Calculated properties

We ran SCAN on GaAl3N4 [#8] and found that its directional harmonic mean hole mass ⟨1/mh*⟩⁻¹ is 0.651 m_e.

We ran r2SCAN on CsMgI3 [P63/mmc] (on the lattice of CsMnI3) and found that its directional harmonic mean hole mass ⟨1/mh*⟩⁻¹ is 0.967 m_e.

We ran PBE+D3 on strontium lanthanum gallate [#107] (+1.5% biaxial strain in the (110) plane, other dimensions held) (remark: doubtful) and found that its directional harmonic mean hole mass ⟨1/mh*⟩⁻¹ is 2.609 m_e.

We ran PBEsol on ScAlO3 [R3c] (-1% uniaxial strain along [1-100]) and found that its directional harmonic mean hole mass ⟨1/mh*⟩⁻¹ is 1.095 m_e, its E(ε) − E(0) is 0.873 meV per atom and its uniaxial stress (+ tensile, − compressive) is -2.878 GPa.